With PET-OMat-S (machine-learned potential), we obtain for tetragonal AlMoNbTi in P4mm a volume per atom of 16.6 Å³ per atom.
With EAM (force field), we obtain for an orthorhombic AgCu9(110) slab in Pmmm (4.2 Å thin film) a surface energy per unit area of 1.18 J/m^2.
Calculations on substitutional gallium on the zinc site (GaZn) (site 1 of 4) in monoclinic Cd3O7Zn4 in Cm (1/12 substitution) with PBEsol yield an energy of substitution of -0.92 eV.
With HSE06, we obtain for Sn substituting for V in V2MoIr in Fm-3m (1 in 16) an energy of substitution of 0.61 eV.
Calculations on a monoclinic AuO(110) slab in P21/c (10.9 Å thin film) with r2SCAN yield an average nearest-neighbor distance ⟨dNN⟩ of 2.010 Å, a film thickness measured between the outermost atomic centers of 9.166 Å and a smallest interatomic separation of 1.958 Å.
Calculations on tetragonal AsB4Mo10P in I422 with HSE06 yield a D(E) averaged from about 0.4 eV below to about 0.4 eV above EF of 0.519 states/eV per atom and an enthalpy of mixing ΔH_mix from the I4/mcm end members Mo5B2P and Mo5B2As of 1.206 meV/atom.
Calculations on tetragonal Rh5Sc4Zr in P4/mmm with BEEF-vdW (remark: doubtful: it includes the strain energy of another functional's geometry) yield a ΔHf of -0.97 eV atom⁻¹.
Calculations on Au substituting for Cu (14-fold site) in WRuCu2Al6 in C2 (1 in 6) with BEEF-vdW (remark: doubtful: it includes the strain energy of another functional's geometry) yield an energy of substitution of -0.25 eV.
Calculations on a tetragonal SnZr2(100) slab in P4/nmm (10.2 Å thin film) with r²SCAN+rVV10 yield a surface energy per unit area of 2.00 J/m^2.
Calculations on a neutral P-on-Al antisite (site 2 of 2) in In3GaAl2P6 in Cm (36-atom cell) with r2SCAN yield an average outward movement of the atoms coordinating the defect site of 0.048 Å and a displacement d_max of the most displaced host atom of 0.300 Å.
With SCAN+rVV10, we obtain for orthorhombic ordered Na0.125Li0.875O in Imm2 a calculated energy gap of 3.82 eV.
Calculations on monoclinic ordered PbS0.75Se0.25 in P21/m with HISS+SOC yield a calculated energy gap of 0.43 eV.